Calculated properties

When an In atom (bonded to 5 O; 3.89 Å from the defect) at an O vacancy holding two H (charge +2; as one H on metal and a hydroxyl; the missing O was bonded to 1 Ga and 3 Zn; nearest metals Zn at 1.8 Å, Zn at 1.9 Å, Zn at 2.7 Å, Ga at 3.1 Å and In at 3.4 Å) in amorphous InGaZnO4 is calculated with r2SCAN meta-GGA (remark: not checked against measurements; a learned potential made the glass; without the cell's charged background, about 0.2 eV higher per unit of positive charge; with the core hole its sign may differ), the initial-state indium 1s core-electron binding energy minus its mean value in the film without defects is 0.31 eV and the In 1s BE shift (initial state only, same atom, defective minus pristine) is 0.00 eV.

We ran r2SCAN meta-GGA on an In atom (bonded to 5 O; 3.19 Å from the defect) at interstitial H (charge -1; as H on metal; nearest metals In at 1.8 Å, In at 2.0 Å, In at 2.4 Å, In at 3.2 Å and In at 3.6 Å) in amorphous In-Ga-Zn oxide (In:Ga:Zn = 4:1:1) (remark: not checked against measurements; a learned potential made the glass; the structure isn't a minimum in HSE06; usually not the lowest form at this charge; includes a lasting rearrangement of the glass; without the cell's charged background, about 0.2 eV higher per unit of positive charge; with the core hole its sign may differ) and found that its initial-state indium 1s core-electron binding energy minus its mean value in the film without defects is 0.37 eV and its In 1s BE shift (initial state only, same atom, defective minus pristine) is -0.16 eV.